Cl segregant at the N-terminated Rh(111)/WC-type TaN(0001) coincidence interface, most stable site, one solute atom per 1.00 nm², matched at 16:13 surface cells, rotated by 13.9°, TaN strained by 1.5% and 1.5% by r²SCAN (remark: an idealized interface, with no sites tried inside the TaN) -> shortest Cl–Rh interatomic distance involving the solute 2.35 angstrom, shortest Cl–N interatomic distance involving the solute 2.80 angstrom, Bader charge on the Cl solute atom -0.39 e, Voronoi volume of the Cl solute 13.8 Å^3
Cl-doped Rh(111)/bilayer graphene coincidence interface, most stable site, one solute atom per 0.81 nm², matched at 13:16 surface cells, rotated by 13.9°, graphene strained by -1.6% and -1.6% by r2SCAN+rVV10 (remark: an idealized interface, with no sites tried inside the graphene) -> shortest Cl–Rh interatomic distance involving the solute 2.35 angstrom, shortest Cl–C interatomic distance involving the solute 2.98 angstrom, Bader charge on the Cl solute atom -0.47 e, Hirshfeld magnetic moment of the chlorine solute 0.00 Bohr magnetons, Voronoi volume of the Cl solute 18.3 Å^3